4H-ZnS
functional: LDA
lattice constant a: 3.748 Å
lattice constant c: 12.28 Å
density: 4.335 g/cm³
mean distance to the nearest neighbour: 2.296 Å
shortest distance from Zn to its first shell of neighbours: 2.295 Å
longest distance from Zn to its first shell of neighbours: 2.301 Å
experimental value: a = 3.82, c = 12.48 Å (4H); ZnS (phase not stated): density 4 g/cm³ (pigment)